Computed values

formula	system	method	remark	result
W(110) with 3.5 × 10¹⁴ F atoms/cm² adsorbed onto its 0.5 ML (2×1) phase of threefold-hollow O	removal of one surface atom as WOF4(g), 1.13 nm² supercell	RPBE//r²SCAN+rVV10	not checked against measurements; an upper bound	removal energy at the easiest site found, with any ligands taken from the surface 3.89 eV
α-cristobalite SiO2(101) slab bearing 4.9 single silanols (≡Si-OH) per square nanometer of surface	band of the Si-O stretch of OH bonded to Si (mixed with the bend of OH bonded to Si; motion of the slab's own bonds; the lower in wavenumber of 2 such; one mode per cell) at the reacting site before the step Zr-O-H* + Hf(NMe2)4 → Zr-O-Hf(NMe2)3* + HNMe2 (earlier: ZrCl4 binds at O-H and loses Cl as HCl, then H2O replaces the grafted group's Cl with OH, releasing HCl (three times)), 1.6 nm² surface cell	rev-vdW-DF2	such values missed their lab check in r2SCAN+rVV10	ν̃_harm 909 1/cm